DFT results

formula, symmetry, system, functional, remark, energy per atom referenced to the Imm2-ordered phase with 62% unlike pairs [meV atom⁻¹]
TaTiN2, Imm2, Imm2 order with 75% unlike pairs, LDA, doubtful: it includes the strain energy of another functional's geometry, -9.412